We ran HSE06-D3(BJ) on r2SCAN+rVV10 geometries on a bilayer of α-In2Se3-type In2S3 (fourfold side down) on α-In2Se3-type In2S3 (fourfold side up) midway between AcBbA BcCaB and AcBbA CaAbC stacking (under a vertical pressure of 2 GPa, sites lettered from the bottom, anions in capitals) (remark: not checked against measurements; a layer's own planes slip at some shifts, so it may keep its form only by symmetry; sensitive to the layer spacing, which this method didn't relax) and found that its energy (enthalpy) relative to AcBbA BcCaB stacking is 49.25 meV per unit cell.